Q: What does hybrid DFT (HSE06) give for L21 Co₂MnGa?
A: The total magnetic moment per atom is 1.54 μB/atom.
Experimentally, Co2MnGa (Fm-3m) has a saturation moment per atom of 1.01 μB (L21, spontaneous magnetisation at 4.2 or 5 K).